{"formula": "Ge2As2O", "sg": "Cmc21", "xc": "MACE-MPA-0 (machine-learned potential)", "shear modulus (VRH average) [GPa]": 20.90, "VRH Young's modulus [GPa]": 49.98, "highest phonon frequency at q = 0 for the cell used in the calculation [1/cm]": 529.1, "Voigt-Reuss-Hill Poisson ratio ν_VRH": 0.196, "longitudinal wave speed cL in a polycrystal [km/s]": 3.462, "polycrystalline shear wave velocity [km/s]": 2.129}